Within r²SCAN, amorphous Si66Al34 oxynitride with 32% N (remark: a learned potential made the glass) is found to have a static relative permittivity of 6.88.
Hf0.58Y0.33Si0.09O1.289N0.364 glass was studied in r2SCAN+rVV10 (remark: a learned potential made the glass), where its density ρ equals 7.710 g cm⁻³, its tensile modulus equals 133 GPa, its average number of nearest neighbors per cation equals 6.04, its average bond length d_avg equals 2.175 angstrom and its formation energy per atom (E_form) equals -3.24 eV atom⁻¹.
47.9ZnO–22.7In2O3–29.4SnO2 glass (mol%) was studied in r2SCAN+rVV10 (remark: a learned potential made the glass), where its density ρ equals 6.434 g cm⁻³, its tensile modulus equals 111 GPa, its average number of nearest neighbors per cation equals 5.19, its average bond length d_avg equals 2.086 angstrom and its formation energy per atom (E_form) equals -1.70 eV atom⁻¹.
amorphous Ge26Sb6Te56Se12 was studied in r2SCAN with HSE06's shift (remark: a learned potential made the glass), where its refractive index n at λ = 1550 nm equals 4.233.
Within r2SCAN+rVV10, 92.5SiO2–7.5Al2O3 glass (mol%) (remark: a learned potential made the glass) is found to have a density ρ of 2.329 g cm⁻³, a tensile modulus of 74.4 GPa, an average number of nearest neighbors per cation of 4.01, an average bond length d_avg of 1.635 angstrom and a formation energy per atom (E_form) of -2.98 eV atom⁻¹.
39.9In2O3–35SiO2–25.2WO3 glass (mol%) was studied in r²SCAN (remark: a learned potential made the glass), where its static relative permittivity equals 11.2.
Within r2SCAN+rVV10, Sb38Ge5Te57 glass (remark: a learned potential made the glass) is found to have a density ρ of 5.814 g cm⁻³, a tensile modulus of 20.1 GPa, a CN_avg of 2.75, an average bond length d_avg of 2.876 angstrom and a formation energy per atom (E_form) of 0.0165 eV atom⁻¹.
45.7Nb2O5–42.5TiO2–11.8Ga2O3 glass (mol%) was studied in r2SCAN+rVV10 (remark: a learned potential made the glass), where its density ρ equals 4.357 g cm⁻³, its tensile modulus equals 80.3 GPa, its average number of nearest neighbors per cation equals 5.39, its average bond length d_avg equals 1.941 angstrom and its formation energy per atom (E_form) equals -2.84 eV atom⁻¹.
amorphous Ge50As18Se16Te16 was studied in r2SCAN with HSE06's shift (remark: a learned potential made the glass), where its refractive index n at λ = 1550 nm equals 4.492.
Si14Ge5Se81 glass was studied in r2SCAN with HSE06's shift (remark: a learned potential made the glass), where its refractive index n at λ = 1550 nm equals 2.350.
51.4Ta2O5–23.4Al2O3–12.1La2O3–13.1SiO2 glass (mol%) was studied in r2SCAN with HSE06's shift (remark: a learned potential made the glass), where its theoretical band gap energy by the Tauc method equals 4.95 eV and its refractive index n at λ = 633 nm equals 1.948.
Within r2SCAN+rVV10, amorphous In20Ge17Se57Te6 (remark: a learned potential made the glass) is found to have a density ρ of 5.083 g cm⁻³, a tensile modulus of 28.2 GPa, a CN_avg of 3.20, an average bond length d_avg of 2.592 angstrom and a formation energy per atom (E_form) of -0.361 eV atom⁻¹.
Within r²SCAN, 89TiO2–11SiO2 glass (mol%) (remark: a learned potential made the glass) is found to have a static relative permittivity of 26.3.
amorphous Al70Zr30 oxide was studied in r2SCAN with HSE06's shift (remark: a learned potential made the glass), where its theoretical band gap energy by the Tauc method equals 5.54 eV and its refractive index n at λ = 633 nm equals 1.845.
70.1SiO2–22.7B2O3–7.1La2O3 glass (mol%) was studied in r²SCAN (remark: a learned potential made the glass), where its static relative permittivity equals 5.21.
Within r2SCAN with HSE06's shift, 60.1SnO2–22.7In2O3–17.2SiO2 glass (mol%) (remark: a learned potential made the glass) is found to have a refractive index n at λ = 633 nm of 2.002.